Simulation summary

| Formula | Case | Theory | Remark | net areal density of Ir atoms added per cycle at 100 °C [atoms/nm²] |
|---|---|---|---|---|
| thermal atomic layer deposition of Ir on Ir(111) from Ir(acac)(CO)$_2$ and HCOOH, with the metal precursor dosed first | doses: 10 Pa for 2 s then 100 Pa for 10 s, with 5 s purges, acac: acetylacetonate | a mean-field microkinetic model on optB88-vdW//rev-vdW-DF2 (worse than guessing on published processes) | this model missed its lab check; the model has no sink for the precursor's carbon, so any that stays limits growth; no growth of Ir, with solid C favoured; that may be false, as this functional puts deposition too far uphill; not yet steady | 0.011 |